DFT results

a-InGaO (In:Ga = 1:5), O atom (neighbours Ga at 1.83 Å (which has 4 O), Ga at 1.85 Å (4 O), Ga at 1.98 Å (5 O)), sample 1, generated by quenching, no defect introduced, smeared by 1 eV, energy axis anchored to the peak position measured for ZnO / r2SCAN with a full core hole (remark: not checked against measurements; a learned potential made the glass) / σ_peak (O K-edge absorption, 1st of 2 peaks): 1.34 Mb / cross section at the 2nd of 2 maxima in the O K-edge NEXAFS: 0.58 Mb
amorphous InGaZnO4 cooled from the melt at 3 K/ps, O atom (neighbours Ga at 1.90 Å (which has 4 O), Zn at 1.95 Å (4 O), In at 2.18 Å (5 O), In at 2.36 Å (6 O); 2.63 Å from the defect) at an O vacancy (charge 0; the missing O was bonded to 1 In, 1 Ga and 2 Zn; nearest metals Ga at 1.5 Å, Zn at 1.5 Å, In at 2.2 Å, Zn at 2.5 Å and Zn at 3.6 Å), spectral broadening 1 eV, measured ZnO peak used as the energy calibration standard / r2SCAN with a full core hole (remark: not checked against measurements; a learned potential made the glass) / σ_peak (O K-edge absorption, 1st of 2 peaks): 0.98 Mb / cross section at the 2nd of 2 maxima in the O K-edge NEXAFS: 1.06 Mb
a-InGaZnO (In:Ga:Zn = 2:1:1), O atom (of a hydroxyl; neighbours Ga at 1.89 Å (which has 4 O), Zn at 2.17 Å (5 O), In at 2.19 Å (5 O); H at 1.012 Å; 1.01 Å from the defect) at interstitial H (charge +1; as a hydroxyl; nearest metals Ga at 2.5 Å, In at 2.6 Å, In at 2.6 Å, Zn at 2.8 Å and In at 2.9 Å), spectral broadening 1 eV, measured ZnO peak used as the energy calibration standard / LAK with a full core hole on r2SCAN geometries (remark: not checked against measurements; a learned potential made the glass) / σ_peak (O K-edge absorption, 1st of 2 peaks): 0.86 Mb / cross section at the 2nd of 2 maxima in the O K-edge NEXAFS: 1.33 Mb
a-InGaZnO (In:Ga:Zn = 3:2:1), O atom (neighbours Ga at 1.85 Å (which has 4 O), In at 2.16 Å (6 O), Ga at 2.19 Å (5 O), In at 2.42 Å (6 O)), sample 6, generated by quenching, no defect introduced, smeared by 1 eV, energy axis anchored to the peak position measured for ZnO / r2SCAN with a full core hole (remark: not checked against measurements; a learned potential made the glass) / σ_peak (O K-edge absorption, 1st of 2 peaks): 1.20 Mb / cross section at the 2nd of 2 maxima in the O K-edge NEXAFS: 0.74 Mb
a-GaZnO (Ga:Zn = 1:1), O atom (neighbours Zn at 1.90 Å (which has 5 O), Zn at 1.94 Å (4 O), Zn at 1.95 Å (4 O)), sample 5, generated by quenching, no defect introduced, smeared by 1 eV, energy axis anchored to the peak position measured for ZnO / r2SCAN with a full core hole (remark: not checked against measurements; a learned potential made the glass) / σ_peak (O K-edge absorption, 1st of 3 peaks): 1.09 Mb / cross section at the 2nd of 3 maxima in the O K-edge NEXAFS: 0.65 Mb / σ_abs at the 3rd of 3 O K-edge peaks: 0.48 Mb
a-GaZnO (Ga:Zn = 1:2), O atom (neighbours Zn at 1.92 Å (which has 4 O), Zn at 1.93 Å (4 O), Zn at 2.02 Å (3 O), Zn at 2.06 Å (5 O); 3.53 Å from the defect) at an O vacancy (charge 0; the missing O was bonded to 1 Ga and 3 Zn; nearest metals Zn at 1.7 Å, Zn at 1.8 Å, Zn at 1.9 Å, Ga at 3.0 Å and Zn at 3.2 Å), spectral broadening 1 eV, measured ZnO peak used as the energy calibration standard / LAK with a full core hole on r2SCAN geometries (remark: not checked against measurements; a learned potential made the glass; includes a lasting rearrangement of the glass) / σ_peak (O K-edge absorption, 1st of 2 peaks): 1.15 Mb / cross section at the 2nd of 2 maxima in the O K-edge NEXAFS: 0.44 Mb
a-InGaO (In:Ga = 1:2), O atom (neighbours Ga at 1.84 Å (which has 5 O), In at 2.16 Å (6 O), In at 2.30 Å (6 O)), sample 4, generated by quenching, no defect introduced, smeared by 1 eV, energy axis anchored to the peak position measured for ZnO / LAK with a full core hole on r2SCAN geometries (remark: not checked against measurements; a learned potential made the glass) / σ_peak (O K-edge absorption, 1st of 2 peaks): 1.06 Mb / cross section at the 2nd of 2 maxima in the O K-edge NEXAFS: 0.82 Mb
a-InZnO (In:Zn = 1:2), O atom (neighbours Zn at 1.98 Å (which has 4 O), In at 2.10 Å (5 O), Zn at 2.12 Å (5 O), In at 2.23 Å (5 O)), sample 4, generated by quenching, no defect introduced, smeared by 1 eV, energy axis anchored to the peak position measured for ZnO / r2SCAN with a full core hole (remark: not checked against measurements; a learned potential made the glass) / σ_peak (O K-edge absorption, 1st of 4 peaks): 1.01 Mb / cross section at the 2nd of 4 maxima in the O K-edge NEXAFS: 0.86 Mb / σ_abs at the 3rd of 4 O K-edge peaks: 0.45 Mb / O K-edge NEXAFS peak height (absolute cross section, 4th of 4 peaks): 0.44 Mb